Simulation summary

Formula & Space group & Method & Remark & Mixing enthalpy with respect to P63/mmc LaF$_{3}$ and P63/mmc LaH$_{3}$ [meV atom⁻¹] \\
\hline
La$_{4}$H$_{11}$F & Cm & DFT (LDA) & doubtful: it includes the strain energy of another functional's geometry & 7.921 \\